First-principles data

compound, symmetry, case, method, remark, result
reaction TaH3Cp2(g) + Si2H6(g) → TaSi2(s) + 2 CpH(g) + 7/2 H2(g), -, -, ωB97M-V with measured sublimation enthalpies and rev-vdW-DF2's formation energy of the solid, this method missed its lab check, reaction enthalpy at 298 K -0.85 eV
reaction MoH2Cp2* + O* → MoH2(cyclo[CCHCHCHCH])(Cp)* + OH* on Mo(110) precovered with 11.4 O per nm², -, periodic surface cell of 1.75 square nanometres, optB88-vdW//rev-vdW-DF2, "the same calculation in rev-vdW-DF2 missed its lab check on clean surfaces' barriers; an adsorbate's ring lies on the surface, and has nearly left its metal; the layer rearranges into a lower form than its reference; the layer has a lower arrangement that the search missed; the barrier may be far too high, as the path may not begin at the reactant's lowest pose; the layer rearranges into a higher form than its reference, and a lower one may exist", activation energy relative to the separately adsorbed reactants 1.76 eV
a-InZnO (In:Zn = 1:5), -, "Zn atom (bonded to 4 O; 3.18 Å from the defect) at interstitial H (charge -1; as H on metal; nearest metals Zn at 1.7 Å, In at 1.9 Å, Zn at 2.7 Å, Zn at 2.8 Å and Zn at 3.0 Å)", DFT (r2SCAN), "not checked against measurements; a learned potential made the glass; usually not the lowest form at this charge; includes a lasting rearrangement of the glass; without the cell's charged background, about 0.2 eV higher per unit of positive charge; with the core hole its sign may differ", Zn 1s XPS binding energy shift (initial-state approximation) referenced to the mean of all Zn sites in the defect-free film 0.14 eV; initial-state Zn 1s core-level binding energy shift relative to the same atom in the defect-free structure 0.06 eV
reaction CH4* → CH3* + H* on Si-terminated C54-TiSi2(111) precovered with 10.3 CH3 per nm², -, periodic surface cell of 1.36 square nanometres, harmonic transition-state theory on RPBE//rev-vdW-DF2, "the layer has a lower arrangement that the search missed; the barrier may be too high, as the path starts above the reactants' lowest state; the surface itself rearranges; counts from the reactant's rearranged layer; the top may be too high, as its layer is in a higher form than the reactant's; may include a further rebuilding of the surface", "log10 of the reactive sticking coefficient at 300 °C, neglecting site blocking by the layer -37.3"
a-InGaO (In:Ga = 3:1), -, "O atom (bonded to 4 In at 2.13 to 2.31 Å), non-defective cell, melt-quench realization 7", r2SCAN with semicore states, "such values missed their lab check; a learned potential made the glass; the sign means little, as η is near 1", ¹⁷O quadrupole coupling constant (C_Q) -1.89 MHz
Si, -, "substitutional S complexed with substitutional Au, μ_tot(q = 0) = 1 μB, μ_tot(q = -1) = 0 μB", DD-r2SCAN, "from an extrapolated curve; such barriers missed their lab check, and real ones can be far lower", classical barrier for hole capture at charge state -1 (configuration-coordinate diagram) 1.21 eV
α-cristobalite SiO2(101) with 4.9 single silanols per nm², -, "O atom (in C9H24N3O3Zr; bonded to H and O) of the adsorbed product of the step O-Zr(NEtMe)3* + O3 → O-Zr(NEtMe)2(NMeCHMe-OOOH)* (earlier: Zr(NEtMe)4 binds at O-H and loses NEtMe as HNEtMe), coverage 0.61 per nm²", PBEsol ΔSCF on r2SCAN+rVV10 geometries, "its lab check passed, but had no case like this; the product may have lower forms; less sure, as electrons probably drifted into a level that the hole pulls down", "O 1s core ionization energy (relative to the vacuum level of the surface with no adsorbate, calibrated using one experimental peak) 539.44 eV; ΔEB(O 1s) relative to the substrate line 1.50 eV"
amorphous In-Ga-Zn oxide (In:Ga:Zn = 5:1:3), -, "O atom (neighbours Zn at 1.89 Å (which has 4 O), Zn at 2.01 Å (4 O), Zn at 2.02 Å (4 O), In at 2.31 Å (5 O); 3.3 Å from the defect) at an O vacancy (charge +2; the missing O was bonded to 2 In and 2 Zn; nearest metals In at 2.1 Å, Zn at 2.4 Å, In at 2.5 Å, Zn at 2.7 Å and Zn at 2.9 Å)", r2SCAN with a full core hole, such values missed their lab check; a learned potential made the glass; includes a lasting rearrangement of the glass, "oxygen K-edge absorption threshold shift ΔE relative to the same atom in the absence of the defect -0.15 eV; O K-edge XANES centroid shift (same atom, with defect minus without) 0.08 eV"
"H-loss step SiH3N(CH3)2* → SiH2N(CH3)2* + H* on the ScSi(010) slab (Sc/Si-terminated, bulk cell edges c < a < b)", -, -, harmonic transition-state theory on r2SCAN+rVV10//rev-vdW-DF2, "the same calculation in rev-vdW-DF2 missed its lab check on barriers; no saddle, as the path falls straight to the products", lg(k_fwd/s⁻¹) at 200 °C 11.6; lg(k_fwd/s⁻¹) at 300 °C 11.8; lg(k_fwd/s⁻¹) at 400 °C 12.0; log10 of the backward rate constant in site⁻¹ s⁻¹ at 300 °C and unit coverages 9.6; log10 of the fraction of gas-phase collisions with the surface that lead to reaction at 300 °C 0.0
C_i point defect near the interface of a-Al2O3 on a-InGaZn4O7, -, "3.5 Å into the amorphous InGaZn4O7 from interface 2, bonded to 3 O at charge +4, bonded to 1 In + 2 O at charge +2", DFT (r2SCAN), one site in one model; includes a wider rearrangement of the stack; not converged with the cell's size; the same calculation in HSE06 missed its lab check, effective correlation energy U for defect charge q = +3 -2.24 eV
β polymorph of Ga2O3 (C2/m) with 9.5×10²⁰ tantalum atoms per cm³ in place of 2.5% of its gallium atoms, -, "neutral dopant in a periodic supercell, site coordinated by 6 O, undoped r2SCAN lattice parameters, Cs site symmetry, without SOC", TASK on r2SCAN geometries, not checked against measurements, "centroid of the second-lowest majority-spin Ta d band in the conduction band, measured from the valence band maximum 5.20 eV; lowest energy of the second-lowest majority-spin Ta d-like level lying in the conduction band, measured from the valence-band maximum 5.18 eV; maximum energy of the second-lowest majority-spin Ta d level within the conduction band above the VBM 5.21 eV; occupation of the second-lowest majority-spin Ta d level in the CB 0.0 %; percentage of the second-lowest majority-spin Ta d level in the conduction band residing on the Ta atom 77 %"
a-InGaO (In:Ga = 1:1), -, "In atom (bonded to 6 O; to 5 O without the defect; 3.62 Å from the defect) at an O vacancy (charge +2; the missing O was bonded to 3 In and 1 Ga; nearest metals In at 2.4 Å, In at 2.4 Å, Ga at 2.5 Å, In at 2.6 Å and Ga at 3.1 Å)", DFT (r2SCAN), "such values missed their lab check, which had only other elements; a learned potential made the glass; includes a lasting rearrangement of the glass", ¹¹⁵In C_Q 284 MHz; asymmetry ηQ of the quadrupole coupling tensor 0.50
PtAl2, "Fm-3m, cubic", "bromine trapped by the aluminum vacancy, Br with 4 Pt and 6 Al neighbors, incl. vacancy formation, μ_Br from HBr with H2 released, μ_Al from pure Al", PBEsol on rescaled r2SCAN geometries, not checked against measurements, solution energy E_sol excluding zero-point energy 2.69 eV; solution energy with zero-point vibrational energy (ZPVE) evaluated at the r2SCAN level 2.68 eV
3-atom Mn cluster on bare W-terminated WC(0001), -, "lowest-lying isomer found, unreacted with the support", r2SCAN+rVV10, this method missed its lab check, "energy per atom to break the cluster up completely into isolated adatoms on the surface 0.28 eV; energy to remove one atom from the cluster as an isolated adatom 0.67 eV; E_bind per atom, free-atom reference (positive = stable) 3.34 eV"
β-Si3N4, -, "Si-site Hf complexed with Si-site C, charge +1, spin 1/2, about C1 symmetry, nucleus: Si with 4 N at 1.73 to 1.74 Å, 1.73 Å from the atom with the most spin", hybrid DFT (HSE06), the isotropic part lacks core polarization, ²⁹Si isotropic hf coupling (Axx + Ayy + Azz)/3 29.6 MHz; ²⁹Si dipolar hyperfine coupling T (A∥ = a_iso + 2T) 0.66 MHz
H interstitial in amorphous In-Ga-Mg-O (In:Ga:Mg = 1:1:1), -, "structure 1, 154 atoms per cell, EF = EC, μ = ½E(H2)", HISS, a learned potential made the glass; not checked against measurements, formation energy at the most stable site in charge state -1 (hydride only at charge -1) 0.09 eV